Q: What does GGA-PBEsol give for a thin film exposing the (100) face of BaTiNiAs$_{2}$ (around 12 angstroms thick, outermost titanium swapped out for tantalum)?
A: The work function is 3.72 eV.

Q: What does GGA-PBEsol give for a (10$\bar{1}$1)-oriented ZrCr$_{6}$Ge$_{6}$ surface in P6/mmm (slab thickness = 7.6 Å) (remark: doubtful)?
A: The surface energy is 1.93 J/m2.

Task: estimate the GGA-PBEsol result for HgZnSe$_{2}$ in Pmn2$_{1}$.
Answer: formation energy -0.42 eV/atom

Q: What does HSE give for ZnCd$_{3}$Si$_{4}$As$_{8}$ in C2?
A: The energy of mixing from ZnSiAs2 and CdSiAs2 in the I-42d structure is 8.359 meV/atom.

Q: What does BEEF-vdW give for fluorite-type CoSi2 in Fm-3m?
A: The density of states within about 0.4 eV of the Fermi level is 0.386 states/eV per atom.

Task: estimate the HSE result for a (100)-oriented YMnPdSi$_{2}$ surface in I$\bar{4}$m2 (slab thickness = 4.0 Å).
Answer: density of states within about 0.2 eV of the Fermi level 0.275 states/eV per atom and largest spin moment on one atom 4.266 μB

Task: estimate the GGA-PBEsol result for a (110)-oriented NaCaCoH$_{6}$ surface in F$\bar{4}$3m (slab thickness = 7.3 Å).
Answer: electron affinity 2.80 eV

Task: estimate the r²SCAN result for ScIr2Co in C2/m.
Answer: density of states within about 0.4 eV of the Fermi level 0.918 states/eV per atom, spin polarisation near the Fermi level -10.09 %, shear modulus (Hill average) 79.83 GPa, Young's modulus (Hill average) 210.9 GPa, largest spin moment on one atom 2.048 μB and Poisson's ratio (Hill average) 0.321

Q: What does GFN1-xTB (tight binding) give for B$_{3}$P$_{2}$N in Cmcm?
A: The highest zone-centre vibration of the computed cell is 1104 cm⁻¹.

Q: What does HSE give for a substitutional cesium impurity at the rubidium site ($\mathrm{Cs_{Rb}}$) in Rb$_{2}$Ag$_{2}$ZrSe$_{2}$Te$_{2}$ in C2 (1 out of 8)?
A: The substitution energy is -0.12 eV.

Task: estimate the r²SCAN result for a neutral silicon vacancy ($\mathrm{V_{Si}}$) (site 4 of 4) in Si$_{2}$CGe in Pmc2$_{1}$ (32-atom supercell, referenced to the pure elements).
Answer: formation energy 1.93 eV

Task: estimate the r²SCAN result for a neutral nitrogen vacancy ($\mathrm{Vac_{N}}$) in V$_{4}$CP$_{2}$N in P$\bar{3}$m1 (periodic cell with 32 atoms).
Answer: mean outward shift of the defect site's first shell of neighbours 0.065 Å and largest shift of a host atom 0.067 Å

Q: What does HSE give for a substitutional cadmium impurity at the aluminum site ($\mathrm{Cd_{Al}}$) (site 1 of 4) in Ti$_{5}$Mo$_{3}$Al$_{4}$N$_{4}$ in P3m1 (x_Cd = 25%)?
A: The density of states within about 0.4 eV of the Fermi level is 0.444 states/eV per atom.

Q: What does rMGGAC give for Sn substituting for Al (site 4 of 5) in InAl5P3As3 in P3m1 (20% Sn)?
A: The density of states within about 0.4 eV of the Fermi level is 0.207 states/eV per atom.

Q: What does DD-RSH-CAM give for LiSrCuF6 in P312?
A: The calculated gap between filled and empty levels is 9.520 eV and the largest spin moment on one atom is 1.618 μB.

Q: What does HSE give for a neutral calcium vacancy ($\mathrm{V_{Ca}}$) in Ca$_{2}$PtO$_{4}$ in Cmmm (28-atom supercell, referenced to the pure elements) (remark: doubtful: it includes the strain energy of another functional's geometry)?
A: The formation energy is 8.89 eV.